DFT results

When the (100) surface of GeSc2Te4 (space group I-4m2) (5.9 Å film) is calculated with DFT (LDA) (remark: doubtful: it includes the strain energy of another functional's geometry), the surface energy is 0.3 J/m2.
When Li_Au in Au2Mg2Ba (space group I4/mmm, no. 139) (1-in-10 replacement) is calculated with OFR2 (remark: doubtful: it includes the strain energy of another functional's geometry), the substitution energy is 1.5 eV.
We ran LDA (VWN) on the (001) surface of NbIr2 (space group I41/amd) (12.0 Å film) and found that its density of states within about 0.2 eV of the Fermi level is 0.744 states/eV per atom.
We ran DFT-HSE06 on CdLiRbS2 (space group F222, no. 22) and found that its calculated band gap is 3.0 eV.
We ran OFR2 on In_Mg[0] in InHfMg2 (space group P4/mmm, no. 123) (32-atom simulation cell) and found that its density of states within about 0.4 eV of the Fermi level is 0.419 states/eV per atom.
When Rh_Bi[0] (site 3 of 4) in Bi8Rh3Y4 (space group P-4m2, no. 115) (30-atom supercell, referenced to the pure elements) is calculated with SevenNet-0 (machine-learned potential), the formation energy is 1.3 eV.
We ran PBEsol+DMFT on Ge_O (4-fold site) in GdFeO3-type TiYO3 (1-in-24 replacement) and found that its largest lasting moment of a d shell in the paramagnet is 0.900 μB and its largest instantaneous moment of a d shell is 1.365 μB.
When a neutral O vacancy (next to 1 Bi, 1 In and 1 Ru) in RuIn2BiO8 (space group Cmmm) (24-atom cell, from the pure elements) is calculated with DFT-HSE06 (remark: doubtful: it includes the strain energy of another functional's geometry), the formation energy is 1.5 eV.
We ran DFT-r2SCAN on the AgNi2Co3(11-20) surface (space group P-6m2, no. 187) (7.6 Å slab) and found that its surface energy is 1.8 J/m2.
When In3Al3Ga4P4Sb6 (space group Cm, no. 8) is calculated with DFT-r2SCAN, the density is 4.778 g/cm³, the mean distance to the nearest neighbour is 2.507 Å, the lattice constant a is 34.85 Å, the lattice constant b is 4.247 Å, the lattice constant c is 7.338 Å and the β of the conventional cell is 94.08 °.
We ran DFT-HSE06 on Pd_Ti (6-fold site) in titanium(II) oxide (TiO) (space group P-62m, no. 189) (1-in-18 replacement) and found that its density of states within about 0.4 eV of the Fermi level is 0.192 states/eV per atom.
When Ni_i[0] in nickel (Ni) (space group R-3m, no. 166) (27-atom supercell, referenced to the pure elements) is calculated with DFT-PBEsol (remark: doubtful: it relaxed to a cell whose proportions differ from the given one's by over 8%), the formation energy is 5.1 eV.
When GaAg2Au2 (space group C2/c, no. 15) is calculated with DFT-HSE06, the density of states within about 0.4 eV of the Fermi level is 0.261 states/eV per atom.
We ran TASK on C_P in Pd5CrP (space group P4/mmm, no. 123) (1-in-4 replacement) and found that its density of states within about 0.4 eV of the Fermi level is 0.584 states/eV per atom, its spin polarisation near the Fermi level is 60.44 %, its net spin moment of the cell is 14.73 μB and its largest spin moment on one atom is 3.788 μB.
When the Co2Fe(001) surface (space group C2/m, no. 12) (7.9 Å slab) is calculated with HISS, the work function is 3.6 eV.
When Sn4In2CuAu (space group P3m1, no. 156) is calculated with DFT-r2SCAN, the density of states within about 0.4 eV of the Fermi level is 0.450 states/eV per atom.
We ran DFT (LDA) on In2Sc2La2O (space group I4/mmm, no. 139) and found that its density of states within about 0.4 eV of the Fermi level is 0.683 states/eV per atom.
When Pt5Mn (space group Cmmm, no. 65) is calculated with DFT-PBEsol, the volume is 15 Å³/atom.
We ran vdW-DF-cx on V_Hf[0] (7-fold site) in CuHf5Sb3 (space group P63/mcm, no. 193) (36-atom simulation cell) and found that its density of states within about 0.4 eV of the Fermi level is 0.590 states/eV per atom.
We ran DD-RSH-CAM on As_N (site 1 of 3) in TiMg2SiN4 (space group Pmn21, no. 31) (1-in-16 replacement) and found that its calculated widest gap near the Fermi level is 2.956 eV and its calculated gap between filled and empty levels is 2.956 eV.
We ran AM05 on the AgNa2Cl3(001) surface (space group I4/mmm, no. 139) (8.3 Å slab) and found that its ionization potential is 4.7 eV.
We ran DFT-r2SCAN on a thin (110)-oriented layer of ScNaCs2H6 (around 9 Å in thickness) and found that its ionization potential is 5.2 eV.
When Pd_i[0] in Sn2Au2Pd (space group C2/c, no. 15) (30-atom simulation cell) is calculated with DFT-HSE06, the density of states within about 0.4 eV of the Fermi level is 0.299 states/eV per atom.
When the WNbTa2C4(11-20) surface (space group R3m, no. 160) (6.2 Å slab) is calculated with DFT-PBEsol, the work function is 4.3 eV.